DFT results

| compound | case | functional | remark | average energy of the majority-spin V d-derived valence-band level, referenced to the valence band maximum [eV] | bottom of the majority-spin V d level in the valence band (above the valence band edge) [eV] | E_top of the majority-spin V d valence-band level, E − E_VBM [eV] | filling fraction of the majority-spin V d level lying in the VB [%] | share on V of the majority-spin V d level in the valence band [%] |
|---|---|---|---|---|---|---|---|---|
| 1.56 at.% V-substituted Si (Fd-3m, impurity density 7.7×10²⁰ cm⁻³) | neutral dopants in a periodic supercell, undoped r2SCAN lattice parameters, without SOC | TASK on r2SCAN geometries | not checked against measurements; its carriers are neither clearly free nor bound; the valence band edge is ill-defined | -0.57 | -1.54 | -0.20 | 100 | 61 |